First-principles data

* post-reaction complex for the gas-phase ligand metathesis ReCl5 + SiH(CH3)3 → ReHCl4 + SiCl(CH3)3, spin multiplicity 3: PBE0-D3(BJ)//ωB97X-D3(BJ) (ωB97X-V for some structures) (remark: not checked against measurements; strong spin-orbit coupling is left out) relative enthalpy at 298 K (vs. separated reactants) -86.5 kJ mol⁻¹
* gaseous PdCpH⁻, doublet, anion of: (cyclopentadienyl)hydridopalladium: ωB97X-D3(BJ) zero point energy (ZPE) 2.360 eV
* rutile TiO2 with 1 La for Ti and 1 Sb for Ti in 16 formula units, lowest arrangement found, stress-free, space group P1, the ideal rutile cell's axes a ≤ b: DFT-PBEsol (remark: not checked against measurements; the rutile cell is partly reconstructed; the rutile cell can't hold a distortion that may lower it; the cell is polar, so this may be a frozen ferroelectric's response; undoped rutile TiO2 comes out much too soft; includes local shifts around the defects) formal-charge ionic polarization 15.6 μC cm⁻²
* amorphous Ga2O3 (a-Ga2O3), O atom (neighbours Ga at 1.87 Å (which has 4 O), Ga at 1.87 Å (4 O), Ga at 2.10 Å (4 O); 2.22 Å from the defect) at an O vacancy holding one H (charge -1; as H on metal; the missing O was bonded to 3 Ga; nearest metals Ga at 2.0 Å, Ga at 2.0 Å, Ga at 2.6 Å, Ga at 2.7 Å and Ga at 3.0 Å): LAK ΔSCF on r2SCAN geometries (remark: not checked against measurements; a learned potential made the glass; metals trap two of the electrons; without the cell's charged background, about 0.2 eV higher per unit of positive charge) O 1s core-level binding energy shift relative to the O average in the defect-free film -0.74 eV
* silicon-I, defect pair of Li in an interstitial position and a Si vacancy, charge +1, spin 1, about C3v symmetry, nucleus: Si with 4 Si at 2.36 to 2.37 Å, 3.69 Å from the atom with the most spin, mean of 3 alike: PBEsol on HSE06 geometries (remark: the isotropic part lacks core polarization) Si-29 contact hyperfine constant -8.89 MHz, A_dip(²⁹Si) (A∥ = A_iso + 2A_dip) -2.11 MHz
* CoCp(CO)2 adsorbed on bare GaN(10-10), coverage 1.01 × 10¹⁴ cm⁻², molecular state: r2SCAN+rVV10 shortest Co(adsorbate)-Ga(surface) bond length 2.44 Å, shortest O(adsorbate)-Ga(surface) bond length 2.15 Å, shortest C(adsorbate)-N(surface) bond length 1.38 Å, largest change in d(Co–C) from the free to the adsorbed molecule 0.213 Å, largest change in d(C–O) from the free to the adsorbed molecule 0.112 Å, largest Δr(C–C) upon adsorption 0.018 Å
* amorphous In-Zn oxide (In:Zn = 1:1), O atom (bonded to 2 In and 2 Zn; 3.53 Å from the defect) at an O vacancy with one H 3.6 Å away (charge -1; as H on metal; the missing O was bonded to 1 In and 3 Zn; the metals nearest to the vacant site are In at 2.0 Å, Zn at 2.1 Å, In at 2.4 Å, In at 2.6 Å and Zn at 3.1 Å): DFT (r2SCAN) (remark: such values missed their lab check; a learned potential made the glass; it may ionize in a larger cell; metals trap two of the electrons, and in HSE06 such forms are almost never as stable as charge +1) electric quadrupole coupling constant C_Q of the O-17 nucleus 2.14 MHz, ηQ 0.09
* monoclinic Al7InN8 [Cm], Pd at the In position, atomically ordered alloy: hybrid DFT (HSE06) zero-phonon line (ZPL) for hole capture at q = -1 2.54 eV, lattice relaxation energy for hole capture by the -1 charge state 0.50 eV, mean energy of the phonons coupled to hole capture by a centre of charge -1 77 meV, lower-bound Huang-Rhys factor for capture of a hole by the defect with charge -1 6.5, classical barrier ΔEb for non-radiative hole capture in the -1 charge state 2.11 eV, PL peak position for radiative hole capture by the -1 charge state 2.05 eV
* amorphous In-Ga oxide (In:Ga = 1:5), O atom (bonded to 3 Ga at 1.82 to 1.94 Å), defect-free, quenched sample 6: HSE06 on r2SCAN geometries (remark: such values missed their lab check; a learned potential made the glass) electric quadrupole coupling constant C_Q of the O-17 nucleus 6.15 MHz
* (Mg, Mo) co-doped layered hexagonal AlN with 6.25% Mg and 2.08% Mo on the cation sites, layers held flat, cell and ions relaxed to zero stress, single Al44Mg3MoN48 SQS cell: DFT (r2SCAN) (remark: not checked against measurements) a lattice parameter 3.312 Å, cell parameter c 4.167 Å
* alpha-Al2O3 [R-3c], F on O's site next to Ga on Al's site, charge 0, spin 1/2, about C1 symmetry, nucleus: F with 3 Al at 1.80 to 2.10 Å, part of the defect, 2.29 Å from the atom with the most spin: hybrid DFT (HSE06) (remark: this charge is never the stable one; in a test radical the isotropic part was over 25% off the all-electron value) isotropic ¹⁹F hyperfine coupling constant 1337 MHz, axial component b of the fluorine-19 hyperfine interaction (A∥ = a_iso + 2b) 104 MHz
* amorphous 3:2:1 indium-gallium-zinc oxide, Ga atom (with a share of the trapped electrons; neighbours O at 1.92, 1.95 and 2.04 Å; nearest metal In at 2.70 Å; 4.02 Å from the defect) at interstitial H (charge -1; as a hydroxyl; nearest metals Ga at 2.3 Å, In at 2.3 Å, In at 2.6 Å, In at 2.9 Å and Ga at 2.9 Å): DFT (r2SCAN) (remark: not checked against measurements; a learned potential made the glass; it may ionize in a larger cell; metals trap two of the electrons, and in HSE06 such forms are almost never as stable as charge +1; without the cell's charged background, about 0.2 eV higher per unit of positive charge; with the core hole its sign may differ) initial-state gallium 1s core-electron binding energy minus its mean value in the film without defects 0.03 eV, initial-state Ga 1s core-level binding energy shift relative to the same atom in the defect-free structure -0.30 eV
* nitrogen-vacancy–hydrogen complex near the interface of Si3N4-capped polar Al0.25Ga0.75N, 1.4 Å into Al0.25Ga0.75N from its metal-face (0001) plane, which forms interface 1 with Si3N4: hybrid DFT (HSE06) (remark: one site in one model) M_tot (spin) for charge state -2 0.00 μB, shortest bond distance from the H atom, to a neighbouring Ga, charge state -2 1.673 Å, net atomic charge on the H atom from IAO population analysis, charge state -2 -0.14 e
* additional F atom in a-Ru80P20, mean across supercells: DFT (r2SCAN) (remark: not checked against measurements; leaves out a cell with no converged saddle; a learned potential made the glass) ΔZPE of the permeation activation energy, from gas-phase F2 0.02 eV
* RuAl/Hf0.5Zr0.5O2/RuAl capacitor (polar Pca2_1 (001) film, (110) electrodes, short-circuited), 8 cation planes thick, ordered alloy, CsCl-type RuAl strained to fit the film, abrupt single-domain model, polarization counted from cubic fluorite, with 1/2 O added and 1/2 H added for each outermost cation at its top interface, polarized toward the top interface: LDA on r2SCAN+rVV10 geometries (remark: not checked against measurements) ΔΦBn (top interface, vs. stoichiometric interface) 0.20 eV
* hydroxylated wurtzite ZnO(0001) (5.6 bridging OH/nm²), surface Zn atom (bonded to 4 O; 1.3 Å below the adsorbate-free surface's top heavy atom; one of 2 alike) beside intact adsorbed SiH2Cl2, coverage = 0.92/nm2: HSE06 ΔSCF on r2SCAN+rVV10 geometries (remark: its lab check passed, but had no case like this; the slab has an unscreened polarization field; the slab's own field lowers the top's lines by roughly 0.2 eV against the substrate's; its calibration, in a metal, may not carry over; at best metastable, as a reacted form is lower; a bond of the surface opens) Zn 2p3/2 core ionization energy (relative to the vacuum level of the surface with no adsorbate, calibrated using one experimental peak) 1024.49 eV